## V$_{2}$Fe$_{3}$Ge$_{2}$ (R3m, No. 160), (10$\bar{1}$1) face, half a layer of Ge termination above V, from the bulk band edges
DFT (r2SCAN) results
electron affinity: 3.96 eV

## half-Heusler LiAlGe, aluminum self-interstitial
hybrid DFT (HSE06) results
remark: further charges may be stable
transition level above valence band (+1/0): 0.40 eV
transition level below conduction band (+1/0): 0.01 eV